Calculated properties

Sc₃GeS₂ (Immm) / PBEsol / compression modulus 97 GPa
Ti2Rh6B (Fm-3m), (111) surface, 18.0 Å film / BLYP (remark: doubtful: it includes the strain energy of another functional's geometry) / surface energy per unit area 1.81 J m-2
Zr₂PdAl, thin (110)-oriented layer, thickness of about 11 Å, with substitution of the outermost Al by In / HSE06 / calculated energy gap 0.00 eV
In₃Al₃P₄As₂ (P3m1), S-on-P substitution (S_{P}) (site 4 of 4), 1 of 12 replaced / PET-OMat-S (machine-learned potential) / substitution energy -0.27 eV